DFT results

At the r2SCAN level, rhombohedral BiCsF<sub>6</sub>Rb<sub>2</sub> [R3, rhombohedral] (-1% biaxial strain in the (0001) plane) shows a volume of 23.3 A^3/atom.
According to revTPSS, hexagonal AuPt [P6<sub>3</sub>/mmc, hexagonal] has a volume of 16.0 A^3/atom.
According to BEEF-vdW, Ca3Sb2S4Te2 [R-3m] has a volume of 27.6 A^3/atom.
At the MACE-MPA-0 (machine-learned potential) level, rhombohedral Au<sub>2</sub>SbSn [R3m, rhombohedral] shows a volume of 24.5 A^3/atom.
According to PBEsol, tetragonal AlGa<sub>2</sub>P<sub>2</sub>Sb [I-4m2, tetragonal] (at 3 GPa) has a volume of 21.9 A^3/atom.
At the r2SCAN level, VHfCN [P4/nmm] shows a volume of 10.6 A^3/atom.
According to MACE-MPA-0 (machine-learned potential), monoclinic Br<sub>3</sub>ClKPdTl [Pm, monoclinic] has a volume of 36.5 A^3/atom.
According to HISS, orthorhombic BiInSb<sub>2</sub>Se<sub>6</sub> [Imm2, orthorhombic] has a volume of 26.4 A^3/atom.